the bimolecular oxidative-addition reaction between RhCl3(g) and CH4(g) producing RhH(CH3)Cl3(g) was studied in ωB97X-D3(BJ), where its C-H distance (reacting bond in the second reactant) equals 1.10 Å, its C-H Mayer bond order (reacting bond in the second reactant) equals 1.00 and its Hirshfeld charge on the C in the second reactant equals -0.17 e.
Within ωB97X-D3(BJ), the product complex of the gas-phase abstraction Ni(tmeda)Cl2 + F → Ni(CH3N(CH2)CH2CH2N(CH3)CH3)Cl2 + HF (doublet; tmeda: tetramethylethylenediamine) (remark: spin-contaminated) is found to have a C-H distance (bond that the reaction breaks) of 3.11 Å, a C-H Mayer bond order (bond that the reaction breaks) of 0.00, a F-H distance (bond that the reaction forms) of 0.96 Å and a F-H Mayer bond order (bond that the reaction forms) of 0.85.
Within ωB97X-D3(BJ), the pre-reaction complex for the gas-phase abstraction reaction Al(C2H5)3 + F → Al(C2H4)(C2H5)2 + HF (multiplicity = 2) is found to have a C-H distance (bond that the reaction breaks) of 1.10 Å, a C-H Mayer bond order (bond that the reaction breaks) of 0.96, a F-H distance (bond that the reaction forms) of 2.88 Å and a F-H Mayer bond order (bond that the reaction forms) of 0.00.
the gas-phase reaction Rh[MeC(NMe)2](CO)2 + CH3 → Rh(CH3NC(CH3)NCH2)(CO)2 + CH4 (Me-amd: N,N'-dimethylacetamidinate) was studied in ωB97X-D3(BJ), where its C-H distance (reacting bond in the first reactant) equals 1.10 Å, its C-H Mayer bond order (reacting bond in the first reactant) equals 0.96, its Hirshfeld charge on the Rh in the first reactant equals 0.22 e and its Hirshfeld charge on the C at the reaction site in the first reactant equals -0.07 e.